{"compound": "InGaZnO4 quenched into the amorphous state at 3 K ps⁻¹", "system": "O atom (bonded to 3 In and 1 Zn at 2.11 to 2.17 Å), defect-free, quenched sample 3", "method": "HSE06 on r2SCAN geometries", "remark": "such values missed their lab check; a learned potential made the glass", "¹⁷O quadrupole coupling constant (C_Q) [MHz]": 3.71}